First-principles data

1. In₃Al₄AsBi₆ (R3m): PET-OMat-S+D3(BJ) (machine-learned potential) formation energy per atom 0.1 eV atom⁻¹
2. LaFe2C2 (I4/mmm): PET-OMat-S (machine-learned potential) lowest Γ-point phonon frequency excluding acoustic modes (imaginary reported as negative) 96.07 1/cm
3. ZnCdAl4O8 (F-43m), at 8 GPa: r²SCAN lattice parameter a 8.145 Å, mass per unit volume 5.086 g/cm³, average distance from each atom to its closest neighbor 1.914 Å, average Cd-site bond length (4 nearest neighbors) 2.047 Å
4. MgSnSe₂ (Pmc2₁), on the lattice of PbMgSe2: HSE average distance from each atom to its closest neighbor 2.593 Å, average Sn-site bond length (3 nearest neighbors) 2.755 Å
5. FeAg2Al3Ga3 (P-62m), on the lattice of FeZn2Al3Ga3: DFT-LDA density of electronic states g(E) within roughly 0.2 eV on either side of the Fermi level 0.624 states/eV per atom
6. VTaTi₂Ge₂ (Immm): MACE-MPA-0 (machine-learned potential) formation energy per atom -0.5 eV atom⁻¹
7. Zn₂Ca₂Sr₃Ba₅ (I4mm), I4mm order with 53% unlike pairs: PET-OMat-S (machine-learned potential) (remark: without LO-TO splitting) maximum zone-center phonon frequency (no LO-TO splitting) 119 1/cm
8. CrCs₂ClBr₅ (I4mm), spins alternating (110) planes: MGGAC magnetic moment 0.0 Bohr magnetons per atom
9. Al₃Au₄La (P4/mmm), on the lattice of LaAu4Ga3: r2SCAN+rVV10 computed band-gap energy 0.0 eV
10. TaW2Ge (Ama2): r²SCAN volume per atom 16 Å³/atom
11. TaHfC₂ (R-3m), -3% biaxial strain in the (10-10) plane: GGA-PBEsol volume per atom 11 Å³/atom
12. γ-manganese(II) sulfide, at 3 GPa: WC (remark: not the ground state; doubtful: differences from other cells or methods may come from unequal k-meshes, smearings or other settings) maximum local spin moment 3.968 μ_B, magnetocrystalline anisotropy energy (positive for an easy axis) -0.001 meV atom⁻¹, uniaxial magnetocrystalline anisotropy constant K_u (positive for easy axis) -0.008 MJ/m³, orbital magnetic moment μ_L of the most magnetic species 0.014 μ_B; vs measured: MnS (wurtzite, P63mc) at ambient pressure: ordered moment 5 μB (for Mn)
13. Cd₂Mg₂Se₃Te (C2): r²SCAN electron effective mass 0.17 m_0
14. CuAg₂NiO₄ (P2/m), -0.5% biaxial strain in the (001) plane: GGA-PBEsol magnetic moment 0.1 Bohr magnetons per atom
15. CdAg₂GeSe₃Te (Cm): HSE12s computed direct gap E_g,dir 0.815 eV
16. Au₃Ge (Imm2): r²SCAN density of electronic states g(E) within roughly 0.2 eV on either side of the Fermi level 0.336 states/eV per atom, mean Fermi velocity ⟨v_F⟩ 8.121 10⁵ m/s, Hill shear modulus 16.81 GPa, VRH-averaged elastic modulus E 47.60 GPa, energy difference ΔE with respect to the Pmmn phase -28.59 meV atom⁻¹, VRH Poisson's ratio 0.416
17. Cr2InTaO6 (R3): GGA-PBEsol density of electronic states g(E) within roughly 0.2 eV on either side of the Fermi level 0.358 states/eV per atom, spin polarization P close to the Fermi level 68.38 %
18. Cs₂PtF₆ (cesium hexafluoroplatinate(IV)) (P-3m1), +2.25% shear strain between [1-100] and [11-20]: CHGNet 0.3.0 (machine-learned potential) energy relative to the unstrained structure 0.268 meV atom⁻¹, shear stress component 0.187 GPa
19. ZrAgScSe₄ (Imma): GGA-PBEsol formation energy per atom -1.2 eV atom⁻¹
20. GaAlCu₅Ca (Cmcm): r²SCAN mass per unit volume 6.441 g/cm³, average distance from each atom to its closest neighbor 2.538 Å, lattice parameter a 5.454 Å, lattice constant b 13.13 Å, c 6.543 Å, average distance from the Cu site to the atoms in its nearest-neighbour shell 2.823 Å
21. chalcopyrite zinc silicon phosphide (I-42d), -1.6% biaxial strain in the (110) plane: GW (G0W0@r2SCAN) computed direct gap E_g,dir 1.865 eV; vs measured: unstrained ZnSiP2 (chalcopyrite, I-42d): smallest direct gap 2.96 eV (298 K, at Gamma)
22. δ-Al₃Pd₂ (P-3m1): HSE K_0 139 GPa
23. LaKSiSe₂S₂ (P2₁): MACE-MPA-0 (machine-learned potential) Hill shear modulus 10.03 GPa, VRH-averaged elastic modulus E 25.59 GPa, VRH Poisson's ratio 0.276, polycrystalline longitudinal sound velocity 3.038 km/s, S-wave velocity of the polycrystalline material 1.691 km/s, Debye temperature (elastic) 182.6 K
24. Al₂CaPo₄ (I422): GGA-PBEsol hole effective mass (harmonic mean over directions) 0.143 m_0
25. Au₃Si (Pm-3m): rev-vdW-DF2 K_0 130 GPa
26. PtRh₂Sc₃ (P4/mmm), -3% biaxial strain in the (001) plane: r2SCAN+SOC (remark: doubtful: the k-mesh, or the interpolation on it, may be too coarse) density of electronic states g(E) within roughly 0.2 eV on either side of the Fermi level 0.380 states/eV per atom, energy relative to the unstrained structure 22.22 meV atom⁻¹, average in-plane stress (σ_xx + σ_yy)/2 (tensile > 0) -5.133 GPa
27. CuAl2O4 (Fd-3m), +1% uniaxial strain along [001]: GGA-PBEsol density of electronic states g(E) within roughly 0.4 eV on either side of the Fermi level 0.481 states/eV per atom, spin polarization P close to the Fermi level -69.98 %, maximum local spin moment 0.634 μ_B, energy relative to the unstrained structure 0.195 meV atom⁻¹, uniaxial stress (tension positive) 0.928 GPa
28. antifluorite lithium telluride: GGA-PBEsol K_0 27 GPa
29. VOI (P2/c): optB88-vdW maximum local spin moment 1.620 μ_B
30. In3GaP4 (Amm2), +2.25% biaxial strain in the (001) plane: PET-OMat-S (machine-learned potential) energy relative to the unstrained structure 6.821 meV atom⁻¹, average in-plane stress (σ_xx + σ_yy)/2 (tensile > 0) 1.906 GPa
31. SrLaZn2Si2 (P-3m1): SevenNet-l3i5 (machine-learned potential) C44 22.56 GPa, VRH Poisson's ratio 0.297, polycrystalline longitudinal sound velocity 4.347 km/s, S-wave velocity of the polycrystalline material 2.336 km/s, Debye temperature (elastic) 271.3 K
32. GaScY₆N₈ (P2/m), -1.5% biaxial strain in the (001) plane: r²SCAN maximum distance from Sc to its first-shell neighbors 2.338 Å, strain perpendicular to the (001) plane 0.739 %